With ωB97M-V/C-PCM//B3LYP-D4, we obtain for the aqueous cleavage of the Ta-N bond of TaO(OH)2-NHTaO(OH)2 (a cluster model of the oxidised surface of a nitride of Ta) by HO2⁻ (keeping its O-O bond) (3 additional explicit waters, etchant concentration 1 mol/L, via initial coordination of the entering group to the metal) (remark: this method missed its lab check; includes the metal's uptake of water; the metal may hold too few waters; forms with a further bridge, which can be much lower, were left out) a Gibbs energy of the reactant complex relative to the separated reactants (25 °C) of -187.7 kJ/mol, a Gibbs energy of the first transition state relative to the separated reactants (Ta-O forms and H transfer, 25 °C) of -145.2 kJ/mol, a Gibbs energy of the intermediate relative to the separated reactants (with the bond whole and a new group other than water on the metal, 25 °C) of -227.7 kJ/mol, a Gibbs energy of the second transition state relative to the separated reactants (Ta-N breaks, 25 °C) of -168.8 kJ/mol and a Gibbs energy of the product complex relative to the separated reactants (25 °C) of -183.2 kJ/mol.

With LC-ωPBE-D3(BJ)/SMD//B3LYP-D4, we obtain for the aqueous cleavage of the Si-H bond of Si(SiH3)(PH2)(OH)-H (a cluster model of silicon with phosphorus) by OH⁻ (3 further explicit waters, etchant at 1 mol/L, associative path) (remark: this method missed its lab check) a Gibbs energy of the reactant complex relative to the separated reactants (25 °C) of -12.9 kJ/mol, a Gibbs energy of the first transition state relative to the separated reactants (Si-O forms and H transfer, 25 °C) of 42.6 kJ/mol, a Gibbs energy of the first intermediate relative to the separated reactants (adduct, 25 °C) of 8.7 kJ/mol, a Gibbs energy of the second transition state relative to the separated reactants (Si-H breaks, 25 °C) of 43.3 kJ/mol, a Gibbs energy of the second intermediate relative to the separated reactants (with the bond broken and a new group on the center, 25 °C) of 28.3 kJ/mol and a Gibbs energy of the third transition state relative to the separated reactants (H transfer, 25 °C) of 27.8 kJ/mol.

With ωB97M-V/C-PCM//B3LYP-D4, we obtain for H2SO4-mediated Al–O bond scission in the Al2O3 model cluster Al(OH)2(H2O)-OAl(OH)2(H2O) in water (route starting with metal binding of the new group, in 1 M pre-associated etchant with 3 extra explicit solvent waters) (remark: this method missed its lab check; includes the metal's uptake of water; the metal may hold too few waters; forms with a further bridge, which can be much lower, were left out) a Gibbs energy of the reactant complex relative to the separated reactants (25 °C) of -31.5 kJ/mol, a Gibbs energy of the intermediate relative to the separated reactants (with the bond whole and a new group other than water on the metal, 25 °C) of -122.0 kJ/mol, a Gibbs energy of the second transition state relative to the separated reactants (Al-O breaks and 2 H transfers, 25 °C) of -46.5 kJ/mol and a Gibbs energy of the product complex relative to the separated reactants (25 °C) of -65.1 kJ/mol.

Calculations on the aqueous cleavage of the Si-O bond of Si(OSiH3)3-OSiH3 (a cluster model of SiO2) by HF with H3O⁺ (3 further explicit waters, etchant at 1 mol/L, its parts already together, associative path) with r2SCAN-D4/SMD//B3LYP-D4 (remark: this method missed its lab check) yield a Gibbs energy of the reactant complex relative to the separated reactants (25 °C) of 38.2 kJ/mol, a Gibbs energy of the first transition state relative to the separated reactants (Si-F forms and 2 H transfers, 25 °C) of 73.2 kJ/mol, a Gibbs energy of the first intermediate relative to the separated reactants (adduct, 25 °C) of 70.5 kJ/mol, a Gibbs energy of the second intermediate relative to the separated reactants (adduct, 25 °C) of 63.0 kJ/mol and a Gibbs energy of the product complex relative to the separated reactants (25 °C) of 32.6 kJ/mol.

With ωB97M-V/C-PCM//B3LYP-D4, we obtain for the cleavage of the Ge–O bond by aqueous HF2⁻ in the Ge(OH)3-OGeH3 cluster model of GeO2 (3 additional explicit water molecules, 1 M etchant, associative mechanism) (remark: this method missed its lab check) a Gibbs energy of the reactant complex relative to the separated reactants (25 °C) of 15.2 kJ/mol, a Gibbs energy of the first transition state relative to the separated reactants (Ge-F forms, 25 °C) of 34.6 kJ/mol, a Gibbs energy of the first intermediate relative to the separated reactants (adduct, 25 °C) of 4.0 kJ/mol, a Gibbs energy of the second transition state relative to the separated reactants (H transfer, 25 °C) of 22.5 kJ/mol, a Gibbs energy of the second intermediate relative to the separated reactants (adduct, 25 °C) of 11.0 kJ/mol and a Gibbs energy of the third transition state relative to the separated reactants (Ge-O breaks, 25 °C) of 21.3 kJ/mol.

Calculations on the cleavage of the Si-N bond in SiF3-NHSiH3 (a Si3N4 model cluster) by aqueous F⁻ (1 further explicit water, etchant at 1 mol/L, associative path) with ωB97M-V/C-PCM//B3LYP-D4 (remark: this method missed its lab check; with so few waters the separated reactants lie too high, so the etchant seems too reactive) yield a Gibbs energy of the reactant complex relative to the separated reactants (25 °C) of 1.3 kJ/mol, a Gibbs energy of the first transition state relative to the separated reactants (Si-F forms, 25 °C) of 7.7 kJ/mol, a Gibbs energy of the first intermediate relative to the separated reactants (adduct, 25 °C) of -77.0 kJ/mol, a Gibbs energy of the second transition state relative to the separated reactants (Si-O forms and H transfer, 25 °C) of -9.2 kJ/mol, a Gibbs energy of the second intermediate relative to the separated reactants (adduct, 25 °C) of -85.4 kJ/mol and a Gibbs energy of the third transition state relative to the separated reactants (Si-N breaks, 25 °C) of -74.0 kJ/mol.

With r2SCAN-D4/SMD//B3LYP-D4, we obtain for aqueous-phase silicon–oxygen bond cleavage by HF with participation of H3O⁺ in hydrogen silsesquioxane modeled as the SiH3–OSiH3 cluster (1 M pre-complexed etchant, +3 explicit H2O, associative route) (remark: this method missed its lab check) a Gibbs energy of the reactant complex relative to the separated reactants (25 °C) of 38.1 kJ/mol, a Gibbs energy of the first intermediate relative to the separated reactants (adduct, 25 °C) of 54.4 kJ/mol, a Gibbs energy of the second intermediate relative to the separated reactants (adduct, 25 °C) of 32.0 kJ/mol and a Gibbs energy of the product complex relative to the separated reactants (25 °C) of 23.9 kJ/mol.

With ωB97M-V/C-PCM//B3LYP-D4, we obtain for the reaction of Si(OSiH3)F2–OSiH3 (model compound for SiO2) with H3PO4 and the H3O⁺ ion that cleaves the Si–O linkage in water (1 M pre-complexed etchant, +3 explicit H2O, associative route) (remark: this method missed its lab check) a Gibbs energy of the reactant complex relative to the separated reactants (25 °C) of 34.0 kJ/mol, a Gibbs energy of the first intermediate relative to the separated reactants (adduct, 25 °C) of 72.6 kJ/mol, a Gibbs energy of the second intermediate relative to the separated reactants (adduct, 25 °C) of 51.1 kJ/mol, a Gibbs energy of the third intermediate relative to the separated reactants (adduct, 25 °C) of 69.7 kJ/mol, a Gibbs energy of the third transition state relative to the separated reactants (Si-O breaks, 25 °C) of 70.1 kJ/mol and a Gibbs energy of the product complex relative to the separated reactants (25 °C) of 44.1 kJ/mol.

Calculations on the aqueous cleavage of the Sn-O bond of Sn(OH)3-OSn(OH)2CH3 (a cluster model of a tin-oxo resist) by HF2⁻ (3 further explicit waters, etchant at 1 mol/L, a path on which the metal first binds the new group) with ωB97M-V/SMD//B3LYP-D4 (remark: this method missed its lab check; includes the metal's uptake of water; the metal may hold too few waters; forms with a further bridge, which can be much lower, were left out) yield a Gibbs energy of the reactant complex relative to the separated reactants (25 °C) of -17.4 kJ/mol, a Gibbs energy of the first transition state relative to the separated reactants (Sn-F forms and H transfer, 25 °C) of -4.8 kJ/mol, a Gibbs energy of the intermediate relative to the separated reactants (with the bond whole and a new group other than water on the metal, 25 °C) of -66.1 kJ/mol, a Gibbs energy of the second transition state relative to the separated reactants (Sn-O breaks, 25 °C) of -29.8 kJ/mol and a Gibbs energy of the product complex relative to the separated reactants (25 °C) of -84.1 kJ/mol.

Calculations on the aqueous cleavage of the Si-N bond of Si(NHSiH3)2(NH2)-NH2 (a cluster model of silicon nitride) by OH⁻ (3 further explicit waters, etchant at 1 mol/L, associative path) with LC-ωPBE-D3(BJ)/SMD//B3LYP-D4 (remark: this method missed its lab check) yield a Gibbs energy of the reactant complex relative to the separated reactants (25 °C) of 31.8 kJ/mol, a Gibbs energy of the first transition state relative to the separated reactants (Si-O forms, 25 °C) of 64.1 kJ/mol, a Gibbs energy of the first intermediate relative to the separated reactants (adduct, 25 °C) of 45.9 kJ/mol, a Gibbs energy of the second intermediate relative to the separated reactants (adduct, 25 °C) of 18.5 kJ/mol and a Gibbs energy of the product complex relative to the separated reactants (25 °C) of -34.8 kJ/mol.

Calculations on the Si etch reaction in which HO2⁻(aq) cleaves the Si-Si bond of the model cluster SiH2(SiH3)-SiH3 and retains its own O-O bond (3 additional explicit water molecules, 1 M etchant, associative mechanism) with r2SCAN-D4/SMD//B3LYP-D4 (remark: this method missed its lab check) yield a Gibbs energy of the reactant complex relative to the separated reactants (25 °C) of 24.2 kJ/mol, a Gibbs energy of the first transition state relative to the separated reactants (Si-O forms, 25 °C) of 29.5 kJ/mol, a Gibbs energy of the first intermediate relative to the separated reactants (adduct, 25 °C) of 20.2 kJ/mol, a Gibbs energy of the second intermediate relative to the separated reactants (with the bond broken and a new group on the center, 25 °C) of 55.9 kJ/mol and a Gibbs energy of the product complex relative to the separated reactants (25 °C) of -52.7 kJ/mol.

With LC-ωPBE-D3(BJ)/SMD//B3LYP-D4, we obtain for the breaking of the germanium-hydrogen bond in GeH2(SiH3)-H (a molecular model of SiGe) by the F⁻ ion in water (explicit solvation by 3 extra waters, 1 molar etchant, direct channel, not via an adduct) (remark: this method missed its lab check) a Gibbs energy of the reactant complex relative to the separated reactants (25 °C) of 34.3 kJ/mol, a Gibbs energy of the transition state relative to the separated reactants (Ge-F forms, Ge-H breaks and H transfer, 25 °C) of 186.6 kJ/mol and a Gibbs energy of the product complex relative to the separated reactants (25 °C) of 58.1 kJ/mol.